First-principles data

PbGeF6 (R-3) by the RPA on a reaction (on r²SCAN's orbitals, with some energies from r²SCAN) (remark: from its rivals) -> RPA average voltage vs. Li down to 1.5 V 2.88 V
YMgCu4 (P63mc) by DFT (r2SCAN) -> density ρ 6.63 g/cm^3, formation energy with respect to competing phases -34 meV atom⁻¹, cohesive energy 3.79 eV per atom, total DOS at the Fermi energy 0.54 per eV per atom
MgSiO3 (Fmmm) by a fit to the RPA's screening (on r²SCAN's bands) -> screening wavenumber 1.30 Å⁻¹
LiMgHf2Ir2AlSn (R3m), (11-20) surface by DFT (r2SCAN) -> surface energy σ 1.7 J m⁻²